β-Ti2Se by r²SCAN -> average QTAIM atomic volume of Ti 13.2 Å³, average QTAIM atomic volume of Se 22.4 Å³
ThCr2Si2-type TlCo2S2 by r²SCAN -> average QTAIM atomic volume of Tl 26.9 Å³, average QTAIM atomic volume of Co 11.4 Å³, average QTAIM atomic volume of S 22.2 Å³
triclinic C8H5NO2 (P-1, #2) by r²SCAN+rVV10 -> average QTAIM atomic volume of C 9.5 Å³, average QTAIM atomic volume of H 4.8 Å³, average QTAIM atomic volume of O 16.5 Å³, average QTAIM atomic volume of N 21.9 Å³
AgScSi2O6 (C2/c) by r²SCAN -> average QTAIM atomic volume of Ag 17.8 Å³, average QTAIM atomic volume of Sc 8.3 Å³, average QTAIM atomic volume of Si 2.8 Å³, average QTAIM atomic volume of O 14.2 Å³
rhombohedral Pd4 Sc3 Zn1 (R-3m, #166) by r²SCAN -> average QTAIM atomic volume of Sc 10.4 Å³, average QTAIM atomic volume of Pd 22.3 Å³, average QTAIM atomic volume of Zn 14.3 Å³
orthorhombic C1 N2 Ti3 (Immm, #71) by r²SCAN -> average QTAIM atomic volume of Ti 7.7 Å³, average QTAIM atomic volume of C 12.2 Å³, average QTAIM atomic volume of N 11.4 Å³
Rb3Ba2PaO6 (C2/m) by r²SCAN -> average QTAIM atomic volume of Rb 26.3 Å³, average QTAIM atomic volume of Ba 25.1 Å³, average QTAIM atomic volume of Pa 16.2 Å³, average QTAIM atomic volume of O 17.2 Å³
monoclinic Li3 O6 Sb1 Zn2 (C2/m, #12) by r²SCAN -> average QTAIM atomic volume of Li 3.1 Å³, average QTAIM atomic volume of Zn 8.6 Å³, average QTAIM atomic volume of Sb 8.7 Å³, average QTAIM atomic volume of O 13.3 Å³